Calculated properties

formula & space group & functional & volume [Å3/atom] \\
\hline
Ga$_4$As$_2$PBi & #111 & GFN1-xTB (tight binding) & 26.8 \\
Y$_8$Ge$_3$Se$_5$ & #166 & PET-OMat-S (machine-learned potential) & 24.9 \\